Calculated properties

formula & system & theory & result \\
\hline
reactant complex of the gas-phase addition Mo((CH3)3CN)2(N(CH3)2)2 + BH3 → MoH(BH2NC(CH3)3)((CH3)3CN)(N(CH3)2)2 & singlet & ωB97X-D3(BJ) & boron–hydrogen distance for the bond that the reaction cleaves 1.29 Å; Mayer bond order (MBO) of the B–H bond cleaved during the reaction 0.66; r(Mo–H) for the bond made in the reaction 1.94 Å; Mo–H Mayer BO (bond made in the reaction) 0.28; r(B–N) for the bond made in the reaction 3.32 Å; B–N Mayer BO (bond made in the reaction) 0.00 \\
gas-phase ligand-exchange reaction RuHCl$_3$ + BH$_3$ → RuH$_2$Cl$_2$ + BH$_2$Cl & - & ωB97X-D3(BJ) & R_B–H (reacting bond in reactant 2) 1.20 Å; Mayer bond order (MBO) of the reactive B–H bond in the second reactant 0.98; net atomic charge of B in the second reactant from Hirshfeld analysis 0.18 e \\